Computed values

compound & symmetry & system & method & result \\
\hline
Ag2Cu3Al8 & Cmmm & neutral Al vacancy (11-fold site), 26-atom cell & DFT-LDA & density of states within about 0.4 eV of the Fermi level 0.279 states/eV per atom \\
(110) Sb$_3$Te$_2$Se$_2$ surface & C2/m & film 12.2 angstroms in thickness & HSE06 hybrid DFT & calculated band gap 0.00 eV \\
Ti$_8$CN$_4$ & R-3m & V$_{Ti}^{×}$ (3-fold site), cell size N$_{atoms}$ = 26 & r2SCAN meta-GGA & density of states within about 0.4 eV of the Fermi level 0.474 states/eV per atom \\
RuIn3 & Pnma & (100) surface, 3.6 Å film & r2SCAN meta-GGA & work function 3.53 eV \\
(100) NiW$_2$P$_3$ surface & C2/m & film 18.2 angstroms in thickness & HSE06 hybrid DFT & density of states within about 0.2 eV of the Fermi level 0.336 states/eV per atom \\
Cd5ZnS2Se4 & P31m & - & GGA-PBEsol & lowest optical phonon at the zone centre (negative if imaginary) 37.97 cm⁻¹ \\
Fe2PdMn2Co4 & C2/m & - & PET-OMat-S (machine-learned potential) & formation energy 0.05 eV per atom \\
Cu$_2$Li$_3$Ni$_7$ & Pmm2 & - & r2SCAN meta-GGA & magnetic moment 0.28 μB per atom \\
PuSb & Fm-3m & (001) surface, 6.2 Å film & GGA-PBEsol & magnetic moment 2.53 μB per atom \\
RbCdBiBr2Cl4 & C2 & - & GGA-PBEsol & calculated band gap 3.71 eV \\
(110) Co$_5$NbSc$_4$ surface & P4/mmm & film 8.7 angstroms in thickness & GGA-PBEsol & surface energy 1.85 J/m² \\
CaMg14Zr & P4/mmm & neutral Ca-on-Mg antisite (site 4 of 5), 32-atom cell & HSE06 hybrid DFT & density of states within about 0.4 eV of the Fermi level 0.495 states/eV per atom \\